Computed values

formula	space group	case	theory	remark	result
monoclinic hafnium(IV) oxide	P2_1/c	Ti incorporated on the Hf sublattice adjacent to an O-site vacancy, O site type: 3 × Hf at mean 2.08 Å, spin polarization 2 μB at q = 0 and 1 μB at q = -1, metastable minimum used for q = -1	r²SCAN	the spin is unsure; such values missed their lab check	reorganisation energy λ for q = 0, starting at the q = -1 equilibrium geometry 0.94 eV; S (q = 0, from the q = -1 geometry) 31; effective mode energy in charge state 0, one-dimensional 0/-1 configuration coordinate 24 meV; reorganisation energy λ for q = -1, starting at the q = 0 equilibrium geometry 0.81 eV; S (q = -1, from the q = 0 geometry) 27; effective mode energy in charge state -1, one-dimensional 0/-1 configuration coordinate 22 meV
alpha-aluminum(III) oxide	R-3c	Fe interstitial, total spin moment of 2 μB in the +2 charge state and 3 μB in the +1 charge state, with a metastable structure in the +2 charge state	r²SCAN	a lower electronic state was found; such values missed their lab check	reorganisation energy λ for q = +2, starting at the q = +1 equilibrium geometry 1.39 eV; S (q = +2, from the q = +1 geometry) 17; effective mode energy in charge state +2, one-dimensional +2/+1 configuration coordinate 74 meV; reorganisation energy λ for q = +1, starting at the q = +2 equilibrium geometry 1.43 eV; S (q = +1, from the q = +2 geometry) 18; effective mode energy in charge state +1, one-dimensional +2/+1 configuration coordinate 74 meV
α-quartz silicon(IV) oxide	P3_221	B incorporated on the Si sublattice	HSE	a lower state may be missing; not checked against measurements	relaxation energy for electron capture in charge state 0 2.59 eV; average vibrational quantum for electron capture by a centre of charge 0 70 meV; lower limit of the Huang-Rhys parameter for electron capture at q = 0 37.0; classical barrier height Eb for radiationless electron capture at defect charge 0 1.04 eV; vertical emission energy for radiative electron capture by the 0 state 3.28 eV
wurtzite AlN	P63mc	Hf on Al's site next to a vacancy of N, net spin 0 μB at charge +2 and 1 μB at charge +1	HSE	the pair isn't bound at some charges; such values missed their lab check	reorganisation energy λ for q = +2, starting at the q = +1 equilibrium geometry 0.72 eV; S (q = +2, from the q = +1 geometry) 14; effective mode energy in charge state +2, one-dimensional +2/+1 configuration coordinate 43 meV; reorganisation energy λ for q = +1, starting at the q = +2 equilibrium geometry 0.73 eV; S (q = +1, from the q = +2 geometry) 14; effective mode energy in charge state +1, one-dimensional +2/+1 configuration coordinate 45 meV